Calculated properties

RS-DDH predicts that Mg3WN4 [No. 12] has a calculated band gap of 3.3 eV.
PET-OMat-S (machine-learned potential) predicts that PdIr3GeSi3 [No. 146] has an elastic constant C44 of 44.94 GPa, a Poisson's ratio (Hill average) of 0.378, a longitudinal speed of sound in a polycrystal of 4.706 km/s, a transverse speed of sound in a polycrystal of 2.087 km/s and an elastic Debye temperature of 290.2 K.